DFT results

At the RPBE + defect scattering theory level, the Rh_Mo defect in Mo (Im3̄m) shows a residual resistivity in the dilute limit of 5.89 μΩ cm per at.%.